Simulation summary

H interstitial in 10:1:1 (In:Ga:Zn) amorphous In-Ga-Zn oxide, 177-atom sample no. 6 by HSE06 + transition-state theory with r²SCAN prefactors (remark: a learned potential made the glass; the activation energy is too high, to judge by measurements) → log10 of the diffusivity's Arrhenius prefactor in cm²/s (charge +1, 100 to 400 °C) -1.6